{"compound": "10H-lead iodide", "system": "2D sheet, 1-layer-thick film", "method": "rev-vdW-DF2", "electron affinity (EA) [eV]": 4.0}
{"compound": "Au6AsPS6", "space_group": "R3, #146", "method": "PBEsol", "ΔEf [eV/atom]": -0.1}